First-principles data

compound; symmetry; case; functional; result
Na2AuSb; Cmcm; -; r2SCAN+rVV10; "elongation of the equilibrium crystal shape 1.49; flatness of the equilibrium crystal habit 1.13; fraction of the Wulff shape covered by the predominant {hkl} family 42 %; average surface energy γ_avg of the Wulff particle 0.52 J m⁻²; energy of formation of a 5 nm nanocrystal -0.400 eV atom⁻¹; equilibrium crystal shape (ECS) sphericity Ψ 0.896"
barium pentatitanate; P2_1/c; -; r2SCAN+rVV10; ΔH_f -3.43 eV atom⁻¹
ZnInAsSe; R3m; -; HSE06+D3; "calculated smallest valence-to-conduction band separation at the same k-point 1.11 eV; calculated SOC-corrected band gap 0.97 eV; mass per unit volume 5.56 g cm⁻³; E_hull (compound itself excluded from the hull) 50 meV/atom"
spinel sodium tungstate; -; -; HSE06; "calculated smallest valence-to-conduction band separation at the same k-point 6.76 eV; calculated SOC-corrected band gap 6.75 eV"
La4O4SeS2; Amm2; -; r2SCAN; "G-modulus 35 GPa; elastic modulus 93 GPa"
NaPd3B; P6/mmm; -; r2SCAN; "mass per unit volume 7.96 g cm⁻³; E_hull (compound itself excluded from the hull) -87 meV/atom; energy of cohesion 4.25 eV atom⁻¹; density of states at the Fermi energy 0.17 per eV per atom"
CaPd6Bi; P4/mmm; (112) surface; r2SCAN; E_vac − E_F 4.15 eV
Lu7YTa8O32; C2; -; r2SCANh; atomic volume 11.9 A^3/atom
Ba3FeSbO7; I4mm; -; r2SCAN+U; "G-modulus 56 GPa; elastic modulus 143 GPa"
SmNiGa4; Cmcm; -; r2SCAN; "mass per unit volume 7.85 g cm⁻³; E_hull (compound itself excluded from the hull) 18 meV/atom; density of states at the Fermi energy 0.31 per eV per atom"
Sr2SiS4; P2_1/m; -; the study of doping limits (r2SCAN, against HSE06's band edges); upper limit of the Fermi level under n-type doping, measured down from the CBM 1.37 eV
TiPo; P6_3/mmc; -; r2SCAN; magnetization M 0.00 μ_B/atom
1T-titanium diselenide; -; -; rev-vdW-DF2; magnetization M 0.00 μ_B/atom
Y31ZrAg32; Im-3m; -; r2SCAN; "G-modulus 31 GPa; elastic modulus 81 GPa"
Ti8Si; C2/m; (40-3) surface, slab: large; RPBE; ΔE_H (RPBE) -0.951 eV
Ti2WPd; Fm-3m; -; r2SCAN; "average surface energy γ_avg of the Wulff particle 2.54 J m⁻²; fraction of the Wulff shape covered by the predominant {hkl} family 53.5 %; flatness of the equilibrium crystal habit 1; elongation of the equilibrium crystal shape 1; equilibrium crystal shape (ECS) sphericity Ψ 0.97; energy of formation of a 5 nm nanocrystal 0.031 eV atom⁻¹"
Ca5Sb2Te2; Cmce; -; HSE06; calculated E_gap 1.26 eV
LiTi2S4; C2/m; (20-1) surface; r2SCAN; E_vac − E_F 5.01 eV
HfZr5C5; C2/m; -; r2SCAN; bulk modulus 203 GPa
GeMoO2; P2/c; -; r2SCAN+U; atomic volume 13.5 A^3/atom
FePt5Ga2; Cmmm; -; r2SCAN; "elongation of the equilibrium crystal shape 1.01; flatness of the equilibrium crystal habit 1.047; average surface energy γ_avg of the Wulff particle 1.69 J m⁻²; energy of formation of a 5 nm nanocrystal -0.307 eV atom⁻¹; equilibrium crystal shape (ECS) sphericity Ψ 0.95"
Gd2USe5; Pnma; -; r2SCAN; atomic volume 25.1 A^3/atom
PbZr4S8; R-3m; -; r2SCAN+rVV10; ΔH_f -1.63 eV atom⁻¹
CsAs3O8; C2/c; -; HSE06; calculated E_gap 4.70 eV